First-principles data

When Rh3Cu6InSn2 [C2/m] is calculated with vdW-DF-cx (remark: doubtful: it includes the strain energy of another functional's geometry), the energy of mixing from RhCu2In and RhCu2Sn in the P4/mmm structure is -7.112 meV/atom.